Relaxed structures from a DFT study of a free-standing (100) film of 6 cation layers cut from polar orthorhombic (Pca21) Hf0.5Zr0.5O2; polar axis c, Hf and Zr in alternate planes, at +1.5% biaxial strain, bare

They can include metastable forms, forms that only their symmetry keeps from distorting, and reference structures, such as a clean host or a free molecule. Many lattices were held, and may come from another functional. Learned potentials proposed many of the starting structures, and made any amorphous part.

A film (6 Hf, 24 O and 6 Zr atoms), relaxed in r2SCAN+rVV10:
36
Lattice="5.1142 0 0 0 5.1374 0 0 0 29.3" pbc="T T F"
O 5.071 0.747 7.018
O 2.505 3.107 7.256
Zr 1.239 4.631 7.888
Hf 3.835 1.917 8.151
O 5.092 3.378 8.707
O 2.717 0.364 9.053
O 0.2 0.678 9.617
O 2.964 2.735 9.98
Zr 4.198 4.318 10.509
Hf 1.652 1.485 10.857
O 0.413 3.05 11.35
O 2.727 5.077 11.808
O 0.146 0.324 12.224
O 2.493 2.332 12.638
Zr 1.231 3.901 13.155
Hf 3.78 1.052 13.525
O 5.033 2.623 14.023
O 2.687 4.67 14.477
O 0.149 5.048 14.877
O 2.909 1.939 15.262
Zr 4.199 3.463 15.826
Hf 1.633 0.658 16.161
O 0.363 2.184 16.737
O 2.767 4.332 17.101
O 0.186 4.611 17.568
O 2.598 1.674 17.835
Zr 1.317 3.047 18.567
Hf 3.828 0.351 18.7
O 5.06 1.812 19.42
O 2.332 4.503 19.662
O 4.782 4.561 20.41
O 2.291 2.07 20.472
Hf 0.884 0.855 21.23
Zr 3.369 3.469 21.406
O 4.75 2.094 22.141
O 2.113 4.74 22.282
